First-principles data

With DFT-r2SCAN, we obtain for B4Bi2O10Sr(010) surface in P-1, No. 2 (terminated by a half layer of O, with B beneath) an energy of occupied surface states above the valence band maximum of 0.25 eV, an unoccupied surface-state position below the conduction band edge of 0.15 eV and a half the trace of the surface stress tensor (tensile positive) of -0.1 N/m.
With DFT-r2SCAN, we obtain for dibarium trisilicate(102) surface in P21/c, No. 14 (Ba-terminated, with O and O beneath) an energy of occupied surface states above the valence band maximum of 0.49 eV and a half the trace of the surface stress tensor (tensile positive) of -0.1 N/m.
With DFT-r2SCAN, we obtain for Al2C3N6(11-20) surface in R-3c, No. 167 (CN4-terminated, with 2 C beneath) an energy of occupied surface states above the valence band maximum of 1.48 eV and a half the trace of the surface stress tensor (tensile positive) of 1.3 N/m.
With DFT-r2SCAN, we obtain for ordered Ba0.2Sr0.8O(101) surface in C2/m, No. 12 (BaSr4O5-terminated, with BaSr4O5 beneath) an energy of occupied surface states above the valence band maximum of 0.23 eV, an unoccupied surface-state position below the conduction band edge of 0.28 eV and a half the trace of the surface stress tensor (tensile positive) of 1.7 N/m.
Calculations on chalcopyrite zinc silicon phosphide(001) surface (terminated by a half layer of P, with ZnSi beneath) with DFT-r2SCAN yield an energy of occupied surface states above the valence band maximum of 0.22 eV, an unoccupied surface-state position below the conduction band edge of 0.55 eV and a half the trace of the surface stress tensor (tensile positive) of 1.3 N/m.
With r2SCAN+U, we obtain for PbSb2O6-type manganese antimonate(10-11) surface (O-terminated, with O and Sb beneath) an energy of occupied surface states above the valence band maximum of 0.32 eV and a half the trace of the surface stress tensor (tensile positive) of 1.3 N/m.
With DFT-r2SCAN, we obtain for the (100) surface of Ca2Ge7O16 in P-4b2 (ending in O over O and Ge) an energy of occupied surface states above the valence band maximum of 1.48 eV and a half the trace of the surface stress tensor (tensile positive) of -0.7 N/m.
With DFT-r2SCAN, we obtain for rubidium tungstate(001) surface in C2/m, No. 12 (terminated by 2 O, with W beneath) an energy of occupied surface states above the valence band maximum of 0.12 eV and a half the trace of the surface stress tensor (tensile positive) of 0.0 N/m.
With DFT-r2SCAN, we obtain for barium dititanate(010) surface in C2/m, No. 12 (BaTi2O5-terminated, with BaTi2O5 beneath) an energy of occupied surface states above the valence band maximum of 0.35 eV and a half the trace of the surface stress tensor (tensile positive) of 1.6 N/m.
With DFT-r2SCAN, we obtain for CoNa6Se4(10-10) surface in P63mc, No. 186 (Na-terminated, with 2 Na beneath) an energy of occupied surface states above the valence band maximum of 0.10 eV and a half the trace of the surface stress tensor (tensile positive) of -0.2 N/m.
With DFT-r2SCAN, we obtain for F6SnSr(100) surface in Fm-3m, No. 225 (F-terminated, with SrSnF4 beneath) an energy of occupied surface states above the valence band maximum of 0.74 eV and a half the trace of the surface stress tensor (tensile positive) of 0.4 N/m.
With DFT-r2SCAN, we obtain for AlGeO5Y(100) surface in Pbam, No. 55 (terminated by a half layer of Al2O2, with 2 O beneath) an energy of occupied surface states above the valence band maximum of 0.28 eV, an unoccupied surface-state position below the conduction band edge of 0.52 eV and a half the trace of the surface stress tensor (tensile positive) of 2.4 N/m.
With r2SCAN+rVV10, we obtain for AgLaSrTe3(001) surface in Cmcm, No. 63 (terminated by a half layer of SrAgTe, with Te beneath) an energy of occupied surface states above the valence band maximum of 0.27 eV and a half the trace of the surface stress tensor (tensile positive) of -0.1 N/m.
With DFT-r2SCAN, we obtain for 8H-silicon carbide(11-20) surface (SiC-terminated, with SiC beneath) an energy of occupied surface states above the valence band maximum of 0.48 eV, an unoccupied surface-state position below the conduction band edge of 0.72 eV and a half the trace of the surface stress tensor (tensile positive) of -1.1 N/m.
With DFT-r2SCAN, we obtain for ordered Ba0.5Ca0.5CO3(10-10) surface in P321, No. 150 (O-terminated, with O and Ca beneath) an energy of occupied surface states above the valence band maximum of 0.47 eV and a half the trace of the surface stress tensor (tensile positive) of -0.7 N/m.
With DFT-r2SCAN, we obtain for monazite-type yttrium phosphate(010) surface (terminated by a half layer of O, with O beneath) an energy of occupied surface states above the valence band maximum of 0.23 eV and a half the trace of the surface stress tensor (tensile positive) of 2.3 N/m.